Simulation summary

bare (010) face of beta-phase Ga₂O₃, reaction Ga* + 3 H(Me2amd)(g) → Ga vacancy holding 3 H + Ga(Me2amd)3(g) (Me2amd = N,N'-dimethylacetamidinate) at a top Ga atom (originally bonded to 3 O), 1.37 nm² surface cell / ωB97M-V//r2SCAN+rVV10 (remark: r2SCAN+rVV10 missed its lab check on which materials etch; the surface is metastable, as it has a lower form) / overall reaction energy per removed atom -2.59 eV